Within rev-vdW-DF2, ordered HgSnTe0.5S0.5Se (Cm, no. 8) is found to have a mean distance from the Hg site to its first shell of neighbours of 2.886 Å.